DFT results

Calculations on the neutral complex [Ce(C4H4O6)(OH)(H2O)6] in water (square antiprismatic, doublet, ligand bound by 1 carboxyl O, protonated at alcohol O ×2; ligand, in any protonation state: L-tartrate) with B3LYP-D4/C-PCM with 12 explicit outer waters yield a mean bond length from Ce to the ligand's carboxyl O of 2.498 Å, a mean bond length from Ce to hydroxide of 2.352 Å, a mean bond length from Ce to water of 2.607 Å, a number of hydrogen bonds donated to the outer waters of 7 and a number of hydrogen bonds accepted from the outer waters of 8.